DFT results

Calculations on In5N2As2Sb [R3m] (-1% uniaxial strain along [0001]) with SOGGA yield an energy relative to the unstrained cell of 0.801 meV/atom and a uniaxial stress, positive in tension of -1.067 GPa. With DFT-PBEsol, we obtain for Mg4SiGe3P2As6 [P1] (+0.75% uniaxial strain along [001]) a hole mass (harmonic mean over directions) of 0.198 m_e, an energy relative to the unstrained cell of 0.252 meV/atom and a uniaxial stress, positive in tension of 0.465 GPa. With vdW-DF3-opt1, we obtain for CsRbCa₂P₂ [P4mm] a hole mass (harmonic mean over directions) of 0.867 m_e. Calculations on Ga₅N₃As₂ [C2] with DFT-r2SCAN yield an onset of strong absorption (10 per μm) of 2.511 eV, a reflectance at 589 nm of 28.43 %, a refractive index at 589 nm of 3.266, an extinction coefficient at 589 nm of 0.236, a refractive index at 193 nm of 2.330 and an extinction coefficient at 193 nm of 2.268.